We ran constrained RPA (on r²SCAN's bands without spin) on Ti2SeBr4 [Imm2] (bands: r2scan) and found that its constrained-RPA on-site interaction U for the frontier d manifold is 3.1 eV, its cRPA Hund's coupling J for the frontier d bands is 0.36 eV, its cRPA U/W ratio of the frontier d bands is 0.80 and its energy needed to transfer an electron from one ion to another, normalized by its orbitals' broadening from hopping is 1.22.
We ran constrained RPA (on PBEsol's bands without spin) on tolbachite (CuCl2) [C2/m] and found that its constrained-RPA on-site interaction U for the frontier d manifold is 2.7 eV, its cRPA U/W ratio of the frontier d bands is 3.30 and its energy needed to transfer an electron from one ion to another, normalized by its orbitals' broadening from hopping is 3.28.
We ran constrained RPA (on PBEsol's bands without spin) on copper dinitrate [P2_1/c] and found that its constrained-RPA on-site interaction U for the frontier d manifold is 3.6 eV, its cRPA U/W ratio of the frontier d bands is 3.02 and its energy needed to transfer an electron from one ion to another, normalized by its orbitals' broadening from hopping is 3.17.
We ran constrained RPA (on PBEsol's bands without spin) on MnKSbCl6 [P312] and found that its constrained-RPA on-site interaction U for the frontier d manifold is 4.2 eV, its cRPA Hund's coupling J for the frontier d bands is 0.47 eV, its cRPA U/W ratio of the frontier d bands is 5.03 and its energy needed to transfer an electron from one ion to another, normalized by its orbitals' broadening from hopping is 25.78.
When dilithium cuprate [Immm] is calculated with constrained RPA (on PBEsol's bands without spin), the constrained-RPA on-site interaction U for the frontier d manifold is 3.5 eV, the cRPA U/W ratio of the frontier d bands is 3.14 and the energy needed to transfer an electron from one ion to another, normalized by its orbitals' broadening from hopping is 4.31.
We ran constrained RPA (on PBEsol's bands without spin) on CuCdO4H4 [P2_1] and found that its constrained-RPA on-site interaction U for the frontier d manifold is 2.9 eV, its cRPA U/W ratio of the frontier d bands is 4.56 and its energy needed to transfer an electron from one ion to another, normalized by its orbitals' broadening from hopping is 5.43.
We ran constrained RPA (on r²SCAN's bands without spin) on terbium chromate(V) [P2_1/c] (bands: r2scan) and found that its constrained-RPA on-site interaction U for the frontier d manifold is 2.2 eV, its cRPA U/W ratio of the frontier d bands is 2.76 and its energy needed to transfer an electron from one ion to another, normalized by its orbitals' broadening from hopping is 3.31.
When VBr2Cl [Fddd] (bands: r2scan) is calculated with constrained RPA (on r²SCAN's bands without spin), the constrained-RPA on-site interaction U for the frontier d manifold is 3.5 eV, the cRPA Hund's coupling J for the frontier d bands is 0.42 eV, the cRPA U/W ratio of the frontier d bands is 4.78 and the energy needed to transfer an electron from one ion to another, normalized by its orbitals' broadening from hopping is 3.02.
We ran constrained RPA (on PBEsol's bands without spin) on V2SnO5 [Pmmn] and found that its constrained-RPA on-site interaction U for the frontier d manifold is 1.8 eV, its cRPA U/W ratio of the frontier d bands is 1.52 and its energy needed to transfer an electron from one ion to another, normalized by its orbitals' broadening from hopping is 1.66.
We ran constrained RPA (on r²SCAN's bands without spin) on V4TeS8Br4 [Pmmn] (bands: r2scan) and found that its constrained-RPA on-site interaction U for the frontier d manifold is 2.3 eV, its cRPA Hund's coupling J for the frontier d bands is 0.32 eV and its cRPA U/W ratio of the frontier d bands is 1.32.
When MgNi2B2O6 [Pnnm] (bands: r2scan) is calculated with constrained RPA (on r²SCAN's bands without spin), the constrained-RPA on-site interaction U for the frontier d manifold is 4.0 eV, the cRPA Hund's coupling J for the frontier d bands is 0.59 eV, the cRPA U/W ratio of the frontier d bands is 3.54 and the energy needed to transfer an electron from one ion to another, normalized by its orbitals' broadening from hopping is 4.32.
We ran constrained RPA (on PBEsol's bands without spin) on NbCdBr6 [P312] and found that its constrained-RPA on-site interaction U for the frontier d manifold is 2.4 eV, its cRPA Hund's coupling J for the frontier d bands is 0.23 eV, its cRPA U/W ratio of the frontier d bands is 3.63 and its energy needed to transfer an electron from one ion to another, normalized by its orbitals' broadening from hopping is 2.37.
When cubic perovskite rubidium trichloromanganate is calculated with constrained RPA (on PBEsol's bands without spin), the constrained-RPA on-site interaction U for the frontier d manifold is 4.7 eV, the cRPA Hund's coupling J for the frontier d bands is 0.49 eV, the cRPA U/W ratio of the frontier d bands is 2.03 and the energy needed to transfer an electron from one ion to another, normalized by its orbitals' broadening from hopping is 3.96.
When ZnCu2O3 [I-4m2] is calculated with constrained RPA (on PBEsol's bands without spin), the constrained-RPA on-site interaction U for the frontier d manifold is 2.5 eV, the cRPA U/W ratio of the frontier d bands is 1.55 and the energy needed to transfer an electron from one ion to another, normalized by its orbitals' broadening from hopping is 1.47.
We ran constrained RPA (on r²SCAN's bands without spin) on TiBr2Cl [Cmcm] (bands: r2scan) and found that its constrained-RPA on-site interaction U for the frontier d manifold is 3.5 eV, its cRPA Hund's coupling J for the frontier d bands is 0.39 eV, its cRPA U/W ratio of the frontier d bands is 3.37 and its energy needed to transfer an electron from one ion to another, normalized by its orbitals' broadening from hopping is 2.44.
When copper difluoride [P4_2/n] is calculated with constrained RPA (on PBEsol's bands without spin), the constrained-RPA on-site interaction U for the frontier d manifold is 8.2 eV, the cRPA Hund's coupling J for the frontier d bands is 0.65 eV, the cRPA U/W ratio of the frontier d bands is 3.09 and the energy needed to transfer an electron from one ion to another, normalized by its orbitals' broadening from hopping is 3.71.
We ran constrained RPA (on PBEsol's bands without spin) on Li2CoCl4 [Fd-3m] and found that its constrained-RPA on-site interaction U for the frontier d manifold is 4.6 eV, its cRPA Hund's coupling J for the frontier d bands is 0.47 eV, its cRPA U/W ratio of the frontier d bands is 6.50 and its energy needed to transfer an electron from one ion to another, normalized by its orbitals' broadening from hopping is 8.71.
When WCoBa2O6 [Fm-3m] is calculated with constrained RPA (on PBEsol's bands without spin), the constrained-RPA on-site interaction U for the frontier d manifold is 3.1 eV, the cRPA Hund's coupling J for the frontier d bands is 0.50 eV, the cRPA U/W ratio of the frontier d bands is 1.70 and the energy needed to transfer an electron from one ion to another, normalized by its orbitals' broadening from hopping is 2.19.
When beta-titanous chloride (bands: r2scan) is calculated with constrained RPA (on r²SCAN's bands without spin), the constrained-RPA on-site interaction U for the frontier d manifold is 4.4 eV, the cRPA Hund's coupling J for the frontier d bands is 0.39 eV, the cRPA U/W ratio of the frontier d bands is 1.17 and the energy needed to transfer an electron from one ion to another, normalized by its orbitals' broadening from hopping is 1.57.
When VLiSi2O6 [C2/c] (bands: r2scan) is calculated with constrained RPA (on r²SCAN's bands without spin), the constrained-RPA on-site interaction U for the frontier d manifold is 5.2 eV, the cRPA Hund's coupling J for the frontier d bands is 0.50 eV and the cRPA U/W ratio of the frontier d bands is 6.77.
We ran constrained RPA (on r²SCAN's bands without spin) on CrNa3S4 [I-43m] (bands: r2scan) and found that its constrained-RPA on-site interaction U for the frontier d manifold is 2.3 eV, its cRPA Hund's coupling J for the frontier d bands is 0.31 eV, its cRPA U/W ratio of the frontier d bands is 2.08 and its energy needed to transfer an electron from one ion to another, normalized by its orbitals' broadening from hopping is 1.69.
We ran constrained RPA (on r²SCAN's bands without spin) on NiNaK2F6 [Fm-3m] (bands: r2scan) and found that its constrained-RPA on-site interaction U for the frontier d manifold is 6.4 eV, its cRPA Hund's coupling J for the frontier d bands is 0.59 eV, its cRPA U/W ratio of the frontier d bands is 19.47 and its energy needed to transfer an electron from one ion to another, normalized by its orbitals' broadening from hopping is 14.42.
When CuOHCl [P2_1/c] is calculated with constrained RPA (on PBEsol's bands without spin), the constrained-RPA on-site interaction U for the frontier d manifold is 3.1 eV, the cRPA Hund's coupling J for the frontier d bands is 0.38 eV, the cRPA U/W ratio of the frontier d bands is 2.31 and the energy needed to transfer an electron from one ion to another, normalized by its orbitals' broadening from hopping is 2.41.
We ran constrained RPA (on PBEsol's bands without spin) on TcLi2O3 [C2/m] and found that its constrained-RPA on-site interaction U for the frontier d manifold is 2.3 eV, its cRPA Hund's coupling J for the frontier d bands is 0.28 eV and its cRPA U/W ratio of the frontier d bands is 1.57.
We ran constrained RPA (on r²SCAN's bands without spin) on TiIBr2 [Cmcm] (bands: r2scan) and found that its constrained-RPA on-site interaction U for the frontier d manifold is 2.8 eV, its cRPA Hund's coupling J for the frontier d bands is 0.36 eV, its cRPA U/W ratio of the frontier d bands is 2.56 and its energy needed to transfer an electron from one ion to another, normalized by its orbitals' broadening from hopping is 1.96.
We ran constrained RPA (on PBEsol's bands without spin) on Mo2KN2F5 [I4/mmm] and found that its constrained-RPA on-site interaction U for the frontier d manifold is 4.5 eV, its cRPA U/W ratio of the frontier d bands is 2.79 and its energy needed to transfer an electron from one ion to another, normalized by its orbitals' broadening from hopping is 2.96.
We ran constrained RPA (on PBEsol's bands without spin) on LiLa2FeO6 [R-3] and found that its constrained-RPA on-site interaction U for the frontier d manifold is 2.1 eV, its cRPA Hund's coupling J for the frontier d bands is 0.33 eV, its cRPA U/W ratio of the frontier d bands is 2.29 and its energy needed to transfer an electron from one ion to another, normalized by its orbitals' broadening from hopping is 3.91.
When ThCoI6 [R3] (bands: r2scan) is calculated with constrained RPA (on r²SCAN's bands without spin), the constrained-RPA on-site interaction U for the frontier d manifold is 3.0 eV, the cRPA Hund's coupling J for the frontier d bands is 0.44 eV, the cRPA U/W ratio of the frontier d bands is 2.05 and the energy needed to transfer an electron from one ion to another, normalized by its orbitals' broadening from hopping is 8.79.
When MnCs2TeO6 [P-6m2] (bands: r2scan) is calculated with constrained RPA (on r²SCAN's bands without spin), the constrained-RPA on-site interaction U for the frontier d manifold is 4.4 eV, the cRPA Hund's coupling J for the frontier d bands is 0.45 eV and the cRPA U/W ratio of the frontier d bands is 3.04.
We ran constrained RPA (on PBEsol's bands without spin) on nickelous iodide [Pnma] and found that its constrained-RPA on-site interaction U for the frontier d manifold is 1.2 eV, its cRPA Hund's coupling J for the frontier d bands is 0.24 eV, its cRPA U/W ratio of the frontier d bands is 1.06 and its energy needed to transfer an electron from one ion to another, normalized by its orbitals' broadening from hopping is 1.14.
We ran constrained RPA (on r²SCAN's bands without spin) on NbK2I4F2 [I4/mmm] (bands: r2scan) and found that its constrained-RPA on-site interaction U for the frontier d manifold is 3.2 eV, its cRPA U/W ratio of the frontier d bands is 6.39 and its energy needed to transfer an electron from one ion to another, normalized by its orbitals' broadening from hopping is 6.42.
We ran constrained RPA (on r²SCAN's bands without spin) on iron dichloride [C2/m] (bands: r2scan) and found that its constrained-RPA on-site interaction U for the frontier d manifold is 5.3 eV, its cRPA Hund's coupling J for the frontier d bands is 0.56 eV and its cRPA U/W ratio of the frontier d bands is 1.96.